Computed values

## orthorhombic FeHfB4 (Cmmm, no. 65), sulfur-for-boron substitution (S(B)) (site 2 of 3), 1 in 16
PBEsol results
N(E) within ~0.4 eV of EF: 0.375 states/eV per atom